First-principles data

With PET-OMat-S (machine-learned potential), we obtain for Mn2ZnAl in P4/mmm an average volume per atom of 13.3 Å³ per atom.
With PBE, we obtain for Hf2SnS6 in P-3m1 a harmonic mean of the directional hole effective masses of 0.713 m_e.
Calculations on Sc3NiB4 in Immm with PBE yield an average volume per atom of 13.0 Å³ per atom.
Calculations on an ultrathin sheet of ordered Sn0.5Ge0.5SSe (-1% uniaxial strain along the shortest lattice vector) with r²SCAN yield an E_vac − E_CBM of 5.53 eV.